Calculated properties

compound; symmetry; case; functional; remark; result
S3Se2Y6; P-1, triclinic; -; r2SCAN meta-GGA; -; "lattice constant a 3.921 Å; lattice constant b 3.921 Å; lattice constant c 19.63 Å"
PtSiZr4; P4/mcc, tetragonal; (101) surface plane, thickness t = 6.2 Å; PET-MAD-S 1.6 (machine-learned potential); -; surface energy 1.89 J/m2
cubic Laves phase Cr2Ti; -; Na dopant on a Ti site (NaTi), 1 in every 8 substituted; mBEEF; -; substitution energy 4.90 eV
MoNi2Pt; I4/mmm, tetragonal; (100) surface plane, thickness t = 3.7 Å; r2SCAN meta-GGA; -; work function 5.06 eV
Cu2MnRh5; I4/mmm, tetragonal; -; r2SCAN meta-GGA; -; "lattice constant a 3.799 Å; lattice constant c 14.66 Å"
N7Ti2Zr5; I4/mmm, tetragonal; -; r2SCAN+SOC; -; density of states within about 0.4 eV of the Fermi level 0.386 states/eV per atom
FeSc5; C2/m, monoclinic; (100) surface plane, thickness t = 5.1 Å; HSE06 hybrid DFT; doubtful: it includes the strain energy of another functional's geometry; surface energy 1.16 J/m2
InAlN2; Pmn21; neutral In vacancy (site 2 of 2), 32-atom cell; r2SCAN+D4; -; "net spin moment of the cell 3 μB; largest spin moment on one atom 0.572 μB"
CuIn2PSe2; I-4m2, tetragonal; -; r2SCAN+SOC; -; volume 25.0 Å³/atom
Cd3S5Se3Zn5; Cm, monoclinic; Br dopant on a Se site (BrSe) (next to 2 Cd and 2 Zn), 1 in every 6 substituted; N12; -; "calculated widest gap near the Fermi level 1.153 eV; calculated gap between filled and empty levels 0.000 eV"
MnRuCoGa; F-43m; Ge substituting for Ga, 1 in 8; PBEsol+DMFT; -; "largest lasting moment of a d shell in the paramagnet 3.465 μB; largest instantaneous moment of a d shell 3.651 μB"
cobalt pyrovanadate; C2/m, monoclinic; -; HSE06 hybrid DFT; -; net magnetic moment 0.55 μB/atom
Pt5Zn6; Immm; -; r2SCAN meta-GGA; -; density of states within about 0.4 eV of the Fermi level 0.227 states/eV per atom
GaHfPdRu; I-4m2, tetragonal; (100) surface plane, thickness t = 10.5 Å; WC; doubtful: it includes the strain energy of another functional's geometry; surface energy 2.11 J/m2
Pd2Se3S; P-3m1; -; vdW-DF3-opt1; -; calculated band gap 0.00 eV
lithium nitrate; C2/c, monoclinic; Cl dopant on an O site (ClO), 1 in every 18 substituted; SevenNet-0 (machine-learned potential); -; substitution energy 1.48 eV